DFT results

crystal	system	method	remark	result
CH3-covered Si-terminated (10-11) surface of hexagonal MoSi2	lateral cell area: 1.07 nm²	rev-vdW-DF2	not checked against measurements	coverage-averaged adsorption energy at 0.9/nm², per adsorbate, negative when stable -2.48 eV; coverage-averaged adsorption energy at 2.8/nm², per adsorbate, negative when stable -2.42 eV; coverage-averaged adsorption energy at 3.7/nm², per adsorbate, negative when stable -2.39 eV; coverage-averaged adsorption energy at 5.6/nm², per adsorbate, negative when stable -2.34 eV
PF3 on Ni-terminated delta-Ni2Si(100), cell setting b < a < c	lateral cell area: 1.05 nm²	RPBE//rev-vdW-DF2	not checked against measurements; at best metastable in rev-vdW-DF2; a forced packing, past saturation	coverage-averaged adsorption energy at 6.7/nm², per adsorbate, negative when stable 0.05 eV; coverage-averaged adsorption energy at 7.6/nm², per adsorbate, negative when stable 0.54 eV
an adlayer of CH3 on Ru(10-15)	1.35 nm² cell	r2SCAN+rVV10//rev-vdW-DF2	the surface itself rearranges; a forced packing, past saturation	coverage-averaged adsorption energy at 14.8/nm², per adsorbate, negative when stable -1.27 eV
AlCl on Cu(111)	lateral cell area: 0.9 nm²	r2SCAN+rVV10//rev-vdW-DF2	not checked against measurements; lies above a mixture of thinner and denser layers in rev-vdW-DF2	coverage-averaged adsorption energy at 3.3/nm², per adsorbate, negative when stable -2.74 eV; coverage-averaged adsorption energy at 4.4/nm², per adsorbate, negative when stable -2.73 eV; coverage-averaged adsorption energy at 7.8/nm², per adsorbate, negative when stable -2.81 eV